DFT results

With r²SCAN, we obtain for Hf2Ni2Sb (P4/mbm) an electron occupation of the 5d subshell per hafnium atom of 3.1, a hafnium 5d band centre (filled states only, Fermi level at zero) of -2.73 eV, an electron occupation of the 3d subshell per nickel atom of 8.9, a nickel 3d band centre (filled states only, Fermi level at zero) of -2.26 eV, an electron occupation of the 5s subshell per antimony atom of 1.5 and an antimony 5s band centre (filled states only, Fermi level at zero) of -10.73 eV. With r²SCAN+rVV10, we obtain for C16H10F4I2N6O2 (No. 2) an electron occupation of the 2p subshell per nitrogen atom of 3.6, a nitrogen 2p band centre (filled states only, valence band top at zero) of -4.44 eV, an electron occupation of the 5p subshell per iodine atom of 4.8, an iodine 5p band centre (filled states only, valence band top at zero) of -1.63 eV, an electron occupation of the 2p subshell per fluorine atom of 5.2 and a fluorine 2p band centre (filled states only, valence band top at zero) of -6.30 eV. Calculations on Cu1 Dy1 Sn1 (No. 194) with r²SCAN yield an electron occupation of the 5p subshell per tin atom of 3.3 and a tin 5p band centre (filled states only, Fermi level at zero) of -2.60 eV. Calculations on Bi2O2(SO3) (P1) with r²SCAN yield an electron occupation of the 2p subshell per oxygen atom of 4.9 and an oxygen 2p band centre (filled states only, valence band top at zero) of -3.54 eV.